Computed values

- hexagonal GaN, As–Li defect pair (AsN–LiGa), charge +1, spin 1/2, about C1 symmetry, nucleus: Ga with 3 N at 1.91 to 1.94 Å and 1 As at 2.46 Å, 2.46 Å from the atom with the most spin: DD-PBE0 on HSE06 geometries (remark: a lower, rearranged state exists; the isotropic part lacks core polarization) isotropic ⁶⁹Ga hyperfine coupling a 39.0 MHz, axial ⁶⁹Ga hyperfine coupling b (A∥ = a + 2b) 16.9 MHz